{"compound": "Th₂OsSn", "space_group": "Fm3̄m, #225", "method": "the RPA on the volume (on r²SCAN's orbitals)", "RPA atomic volume [Å3/atom]": 25.61}